Calculated properties

formula  space group  system  theory  result
LaNiSn2Ge  I4mm  -  WC  density of states N(E) averaged over approximately E$_{F}$ ± 0.2 eV 0.319 states/eV per atom
cubic Ba$_{3}$Ca  Fm-3m  -  DFT (PBEsol)  density of states N(E) averaged over approximately E$_{F}$ ± 0.2 eV 1.671 states/eV per atom; Fermi-surface average of v$_{F}$ 2.220 10⁵ m/s; free-carrier plasma energy averaged over all directions 2.403 eV; product of resistivity and electron mean free path, averaged over directions 23.32 10⁻¹⁶ Ω m²; unscreened plasma energy in the basal plane 2.368 eV; Drude plasma energy ħω_p along the c axis 2.384 eV
hexagonal Sc$_{3}$In  P6$_{3}$/mmc  lattice fixed to that of Ti$_{3}$In  r²SCAN+SOC  density of states N(E) averaged over approximately E$_{F}$ ± 0.2 eV 1.554 states/eV per atom
tetragonal ZrPb$_{2}$CGe$_{2}$  I-4m2  -  DFT (PBEsol)  density of states N(E) averaged over approximately E$_{F}$ ± 0.2 eV 0.340 states/eV per atom